Calculated properties

Calculations on the F-H complex (off-center substitutional F at the Ru site, interstitial H) in ruthenium metal in P6$_{3}$/mmc (96-site supercell, 3.55 Å apart, sharing no host neighbours, F beside 3 Ru, H beside 6 Ru) with DFT-r2SCAN (remark: not checked against measurements; may include binding to the vacancy beside F; the interaction reaches far, so further shells and periodic images may matter) yield a binding energy of the complex (positive if association is favoured) of 0.067 eV. With RPBE on rescaled r²SCAN geometries, we obtain for the N_i–N_i defect pair in ruthenium monoaluminide in Pm-3m (CsCl type structure, 108-site supercell, 2.43 Å apart, sharing 1 host neighbour, each N beside 2 Al and 2 Ru) (remark: not checked against measurements) a binding energy of the complex (positive if association is favoured) of -0.628 eV. With r²SCAN+rVV10, we obtain for a lone Ga atom on free-standing trigonal-prismatic (1H) monolayer MoS$_{2}$ with two O replacing the stacked S pair of one column (remark: this method missed its lab check) a binding energy at the most stable site, relative to the free atom (positive = bound) of 1.88 eV, a ΔE$_{TS}$ for atom permeation, referenced to the gas-phase atom of 3.08 eV, an energy change on moving one Ga atom from the bulk to its most stable site of 1.15 eV, a formation energy of the pass-through transition state, referenced to bulk Ga of 6.11 eV, an energy at the most stable site relative to an adatom on the pristine sheet of -0.46 eV and an energy at the top of the pass-through path measured from the adatom state on the pristine monolayer of 4.49 eV. With DFT-r2SCAN, we obtain for the interstitial-substitutional N-S pair (S on the Mo site) in molybdenum in Im-3m (108-site supercell, 2.40 Å apart, sharing no host neighbours, N beside 5 Mo) (remark: not checked against measurements; the interaction reaches far, so further shells and periodic images may matter) a binding energy of the complex (positive if association is favoured) of 1.082 eV.